First-principles data

α-HfNBr was studied in r2SCAN+rVV10, where its hole mass (along a) equals 0.36 m_e and its hole mass (along b) equals 0.53 m_e.
Within r2SCAN+rVV10, CaSn3Te4 (#139) is found to have a hole mass (in the ab plane) of 0.043 m_e and a hole mass (along c) of 0.049 m_e.